Simulation summary

compound  space group  system  functional  remark  result
monoclinic HfO2  P21/c  Lu on Hf's site, charge +1, spin 1, about C1 symmetry, nucleus: Hf with 7 O at 2.05 to 2.19 Å, 3.84 Å from the atom with the most spin  PBEsol on HSE06 geometries  a lower, rearranged state exists  Voronoi spin population of the atom -0.012 electrons
ZrHfO4  Pc  complex of a W-for-Hf substitution and an Y-for-Zr substitution (WHf–YZr), polar orthorhombic phase, Hf and Zr in alternate (001) planes, charge -1, spin 1, about C1 symmetry, nucleus: W with 7 O at 1.96 to 2.28 Å, part of the defect and with the most spin  DFT-HSE06  -  Voronoi spin population of the atom 1.513 electrons; s-orbital spin population in the atom's PAW sphere 0.072 electrons; l = 1 component of the spin population in the atom's PAW sphere 0.005 electrons; d-projected spin magnetization within the atom's PAW sphere 1.441 electrons; f-orbital spin population in the atom's PAW sphere 0.001 electrons
Li-Si co-doped wurtzite GaN with 8.33% Li and 16.7% Si on the cation sites  -  zero stress, single Ga36Si8Li4N48 SQS, lowest-energy unconstrained switching path found, 48 f.u. reversed  r2SCAN+rVV10  not checked against measurements  energy barrier to polarisation reversal, ΔEb 123.8 meV per formula unit
alpha-quartz SiO2  P3_221  Re-for-Si substitution (ReSi), charge 0, spin 1/2, about C2 symmetry, nucleus: O with 2 Si at 1.61 Å, 4.25 Å from the atom with the most spin, mean of 2 alike  PBEsol on HSE06 geometries  -  isotropic hyperfine parameter a for ¹⁷O -0.91 MHz; ¹⁷O anisotropic hfi parameter (A∥ − a)/2 -0.25 MHz; ¹⁷O quadrupole coupling constant -5.22 MHz; Voronoi spin population of the atom 0.001 electrons
aqueous cleavage of the Si-Si bond of SiF3-SiH2BH3⁻ (a cluster model of boron-doped silicon) by F⁻  -  explicit solvation by 3 further H2O, 1 mol dm⁻³ etchant, by an associative mechanism  LC-ωPBE-D3(BJ)/SMD//B3LYP-D4  this method missed its lab check; continuum solvation is poor at so high a charge  complexation free energy at 25 °C (reactant complex minus separated reactants) 43.4 kJ mol⁻¹; Gibbs free energy of the intermediate (adduct) relative to the separated reactants at 25 °C 21.6 kJ mol⁻¹; Gibbs energy of the second transition state relative to the separated reactants (Si-O forms, Si-Si breaks and H transfer, 25 °C) 139.1 kJ/mol; ΔG of the product complex vs. separated reactants (25 °C) -91.4 kJ mol⁻¹
cyclo[CH2CH2CH2CH2CH2]* + * → cyclo[CH2CH2CH2CH2CH]* + H* over Pt(111)  -  -  r2SCAN+rVV10//rev-vdW-DF2  not checked against measurements  ΔrE for separately adsorbed species -0.35 eV
antiferroelectric ZrPbO3  -  Mo-for-Zr substitution (MoZr)  DFT-r2SCAN  the spin is unsure  unpaired electron number in the q = +2 state 0.0; unpaired electron number in the q = +1 state 1; unpaired electron number in the q = 0 state 2; unpaired electron number in the q = -1 state 3; local magnetic moment on the Mo atom in charge state +1, within its PAW sphere 0.82 Bohr magnetons; local magnetic moment on the Mo atom in charge state 0, within its PAW sphere 1.62 Bohr magnetons
hexagonal La2O3  P-3m1  complex of an Al-for-La substitution and an Y-for-La substitution (AlLa–YLa), charge -1, spin 1/2, about Cs symmetry, nucleus: La with 7 O at 2.41 to 2.94 Å, 3.64 Å from the atom with the most spin, mean of 2 alike  DFT-HSE06  the isotropic part lacks core polarization  smallest-magnitude principal value of the ¹³⁹La hyperfine tensor 7.32 MHz; intermediate-magnitude principal value of the ¹³⁹La hyperfine tensor 7.65 MHz; largest-magnitude principal value of the ¹³⁹La hyperfine tensor 31.7 MHz
surface reaction SiH4* + I* → SiH3* + HI* on the Si-terminated Mo5Si3(110) surface  -  -  harmonic transition-state theory on optB88-vdW//rev-vdW-DF2  the same calculation in rev-vdW-DF2 missed its lab check on barriers; the barrier may be too low, as DFT didn't follow the whole path; a much lower path may exist  log10 k_fwd (s⁻¹ per site, unit coverages) at 200 °C -9.8; log10 k_fwd (s⁻¹ per site, unit coverages) at 300 °C -5.6; log10 k_fwd (s⁻¹ per site, unit coverages) at 400 °C -2.7; 300 °C reverse rate constant per site at unit coverages, log10(k/s⁻¹) 5.1
amorphous In-Zn oxide (In:Zn = 1:3)  -  Zn atom (bonded to 4 O at 1.92 to 2.02 Å) (the lower in coupling of 2 such), defect-free, quenched sample 6  LAK on r2SCAN geometries  such values missed their lab check; a learned potential made the glass  nuclear quadrupole coupling constant C_Q of ⁶⁷Zn 7.3 MHz
gaseous BOCl2  -  name: dichlorooxoboron  binary-encounter-Bethe (BEB) theory on Hartree-Fock orbitals with an ωB97M-V threshold  this method missed its lab check; its ionization threshold is unsure  total electron ionization (EI) cross-section maximum 8.31 Å²
h-BN  P6_3/mmc  complex of an Al-for-B substitution and a B antisite on the N site (AlB–BN), at the measured lattice, charge -1, spin 1/2, about Cs symmetry, nucleus: N with 2 B at 1.41 Å and 1 Al at 1.77 Å, 3.13 Å from the atom with the most spin, mean of 2 alike  r2SCAN on HSE06 geometries  in a test radical the isotropic part was over 25% off the all-electron value  ¹⁴N isotropic hyperfine coupling constant 5.46 MHz; ¹⁴N anisotropic hyperfine constant b (A∥ = a + 2b) 1.02 MHz
polar orthorhombic (Pca21) HfO2 with Al on 6.25% of the cation sites and H on 3.12% of the anion sites  -  stress-free, one quasi-random Hf30Al2O62H2 cell, uniform polarization reversal through the tetragonal structure  HSE06 on r2SCAN+rVV10 geometries  not checked against measurements; the tetragonal structure is distorted  energy barrier to polarisation reversal, ΔEb 63.3 meV per formula unit
SiH3Cl adsorbed on Cl-precovered (9.5 nm⁻²) Si-terminated NiSi2(111)  -  supercell area of 1.15 nm²  rev-vdW-DF2  the surface itself rearranges  Si-H bond length of the adsorbed species 1.49 angstrom; Si-Cl bond length of the adsorbed species 2.07 angstrom
gas-phase ion-pair formation e⁻ + SeCl(OSiMe3) → SeCl⁻ + OSiMe3⁺ (rearranged) + e⁻  -  -  r2SCAN-D4//ωB97X-D3(BJ)  not checked against measurements  thermochemical reaction threshold ΔE(0 K) 6.51 eV
rutile (TiO2)  -  W-for-Ti substitution (WTi), overall spin moment 0 μB when the defect charge is +2, 1 μB when it is +1  DFT-HSE06  depends on the cell's size; the host also self-traps holes; from an extrapolated curve; such barriers missed their lab check, and real ones can be far lower  Eb (Marcus), hole capture, q = +1 1.06 eV
reaction SiOC(CH3)(CHC(CH3)(O))* → acac* + Si* on Co/Si-terminated CoSi2(110)  -  acac: acetylacetonate  RPBE//rev-vdW-DF2  -  forward barrier Ea,fwd, referenced to the adsorbed reactant 0.80 eV
bare Rh(111)  -  band of the symmetric Rh-C stretch of CH bonded to two C and Rh (mixed with the skeletal bend at CH bonded to two C and Rh; 2 modes per cell) at the reacting site before the step C5H5* + H* → CpH (earlier: CpH dissociates at a bond to H), 1.0 nm² cell  rev-vdW-DF2  not checked against measurements  infrared band strength per cell for out-of-plane polarisation 0.9 km/mol
amorphous In-Ga oxide (In:Ga = 2:1)  -  O atom (bonded to 4 In; to 4 In and 1 Ga without the defect; 2.57 Å from the defect) at an O vacancy holding two H (charge 0; as two H on metals; the missing O was bonded to 1 In and 2 Ga; nearest metals Ga at 2.0 Å, Ga at 2.1 Å, In at 2.4 Å, In at 2.9 Å and Ga at 3.6 Å)  HSE06 on r2SCAN geometries  such values missed their lab check; a learned potential made the glass  nuclear quadrupole coupling constant C_Q of ¹⁷O 1.70 MHz
cubic Al2Pt  Fm-3m  fluorite structure, (110)[1-10] shear, other stress components relaxed  RPBE  -  shear component of the Cauchy stress at an imposed shear strain of 1.4% 0.42 GPa; shear component of the Cauchy stress at an imposed shear strain of 3.5% 1.04 GPa; shear component of the Cauchy stress at an imposed shear strain of 7% 2.09 GPa; shear component of the Cauchy stress at an imposed shear strain of 10.5% 3.22 GPa
amorphous InGaZnO_x (In/Ga/Zn molar ratio 1/2/1)  -  O atom (bonded to 2 In and 1 Ga; 2.58 Å from the defect) at interstitial H (charge +1; as a hydroxyl; nearest metals Ga at 2.4 Å, Ga at 2.5 Å, In at 2.6 Å, Ga at 2.7 Å and In at 3.0 Å)  DFT-r2SCAN  such values missed their lab check; a learned potential made the glass  nuclear quadrupole coupling constant C_Q of ¹⁷O 3.97 MHz; EFG asymmetry parameter η 0.11
Sb substituting for one Ti atom at a depth of 0.2 Å in Si/Ti-terminated Ti5Si3(0001)  -  -  rev-vdW-DF2  this method missed its lab check on pure metals; not fully relaxed  E_form(Sb_Ti) with respect to SbH3(g) − 3/2 H2(g) and solid Ti -1.38 eV; ΔE_seg (this site minus the equivalent site at 5.1 Å depth) -2.43 eV
monoclinic ZrO2  -  vanadium-for-Zr substitution, charge +2, spin 1/2, about C1 symmetry, nucleus: V with 6 O at 1.71 to 2.35 Å, part of the defect, 2.86 Å from the atom with the most spin  DFT-HSE06  a lower, rearranged state exists  Voronoi spin population of the atom -0.020 electrons; s-orbital spin population in the atom's PAW sphere -0.001 electrons; l = 1 component of the spin population in the atom's PAW sphere -0.001 electrons; d-projected spin magnetization within the atom's PAW sphere -0.019 electrons
interfacial N dangling bond backed by three Ga, with F added, in SiO2 on the polar faces of GaN  -  1.1 Å inside GaN from interface 2, SiO2/GaN on the (000-1) N face  DFT-HSE06  one site in one model; the passivant doesn't stay bonded at the defect; the defect moves or rebonds away from this site; this method missed its lab check  isotropic 14N hyperfine splitting constant of the atom bearing the most spin density, in the -1 charge state 35.4 MHz
aqueous F⁻-induced Si–Si bond cleavage in SiH3–SiH3, a cluster model for silicon  -  1 extra explicit H2O, etchant concentration 1 mol/L, stepwise via adduct  ωB97M-V/SMD//B3LYP-D4  this method missed its lab check; no saddle was found, so a constrained structure stands in for it; with so few waters the separated reactants lie too high, so the etchant seems too reactive  ΔEel(TS2, Si–Si cleavage) vs. separated reactants 10.0 kJ mol⁻¹; third-transition-state electronic energy ΔE measured from the isolated reactants (Si–O bond making) 14.1 kJ mol⁻¹
the reaction NH* + O* → OH* + N* on Al/Ru-terminated RuAl(110)  -  -  optB88-vdW//rev-vdW-DF2  not checked against measurements  ΔrE for separately adsorbed species 0.51 eV
dissociation of adsorbed SiH3CH3 into adsorbed CH3 and SiH3 on Si-terminated NbSi2(10-12) with 16.3 preadsorbed F atoms per nm²  -  supercell area of 1.53 nm²  optB88-vdW//rev-vdW-DF2  the same calculation in rev-vdW-DF2 missed its lab check on clean surfaces' barriers; the surface itself rearranges; it may split as it lands; the layer has a lower arrangement that the search missed; the layer rearranges into a higher form than its reference, and a lower one may exist; may include a further rebuilding of the surface; a lower path, on which other bonds change too, may exist  forward barrier Ea,fwd, referenced to the adsorbed reactant 4.78 eV
the reaction Si3H8* → SiH3SiH2* + SiH3* on Ni-terminated δ-Ni2Si(100) (axes b < a < c) precovered with 5.7 CO per nm²  -  1.05 nm² cell  optB88-vdW//rev-vdW-DF2  the same calculation in rev-vdW-DF2 missed its lab check on clean surfaces' barriers; the barrier may be too high, as the path starts above the reactants' lowest state  Ea,app (from the gas-phase reactant) -0.45 eV
interstitial H near the interface of amorphous La2O3 on amorphous SiO2  -  1.6 Å into the amorphous La2O3 from interface 2, bonded to 1 La + 1 O at charge +1, bonded to 4 La at charge -1  HISS  one site in one model; includes a wider rearrangement of the stack; not converged with the cell's size; its depth differs with its charge; the same calculation in HSE06 missed its lab check  +1/-1 CTL referenced to the VBM of amorphous La2O3 3.72 eV
cubic In2O3  -  N interstitial defect (N_i), defect charge +3, concentration 1e20 cm⁻³, carrier-phonon scattering not included  HSE06 (partly with r2SCAN force constants) + T-matrix and Boltzmann transport  the same calculation in r2SCAN missed its lab check on dopants that give free carriers; the defect's scattering is probably a little low; rough, as an atom is too loosely held to be harmonic  phononic thermal conductivity kph at 200 K 14.2 W m-1 K-1; phononic thermal conductivity kph at 400 K 7.47 W m-1 K-1; phononic thermal conductivity kph at 600 K 5.37 W m-1 K-1
structurally distorted (100)-oriented cubic TaN with a bare surface  -  surface Ta atom (bonded to 5 N, and to S of the adsorbate; 0.6 Å below the adsorbate-free surface's top heavy atom) beside intact adsorbed BuSH, areal coverage of 0.65 per square nanometer  r2SCAN ΔSCF on r2SCAN+rVV10 geometries  its lab check passed, but had no case like this; the thin slab distorts; the surface is metastable, as it has a lower form; the slab is probably too thin, so it may be 0.4 eV off  Ta 4f7/2 binding energy shift relative to the substrate peak -0.19 eV; Ta 4f7/2 XPS shift due to initial-state effects, measured from the substrate's own peak -0.29 eV; Ta 4f7/2 final-state shift vs. the substrate line 0.10 eV
surface reaction MoOF4_ads → MoF4_ads + O_ads on Mo(110) with 3.6 × 10¹⁴ cm⁻² of preadsorbed C2H5  -  supercell area of 1.12 nm²  harmonic transition-state theory on RPBE//rev-vdW-DF2  may be too fast, as any rise to the separated fragments isn't counted  log10 of the reactive sticking coefficient at 300 °C, neglecting site blocking by the layer 0.0